DFT results

[r²SCAN] rhombohedral Eu2Pd3Ag14 (space group R-3m), (01-15) surface: surface formation energy = 1.06 J m⁻²
[r²SCAN] monoclinic Hf3Si3As2Te (space group C2/m): elastic shear modulus = 79 GPa, Young modulus = 195 GPa
[r²SCAN] tetragonal AuPaO4 (space group I4/mcm): ΔH_f = -2.27 eV per atom
[r2SCAN+rVV10] rhombohedral CsRb3MgBr6 (space group R-3c): ΔH_f = -1.93 eV per atom
[r²SCAN] cubic Hf2IrZn (space group Fm-3m), (111) surface: surface formation energy = 1.49 J m⁻²
[GGA-PBEsol] hexagonal VNi2Be (space group P6_3/mmc), (10-10) surface, spin-unpolarized: surface formation energy = 2.67 J m⁻²
[r²SCAN] orthorhombic Si3CO4 (space group Cmcm): calculated bandgap = 6.49 eV
[r2SCAN+rVV10] ThRu2Si2 (space group I4/mmm), (105) surface: WF = 3.71 eV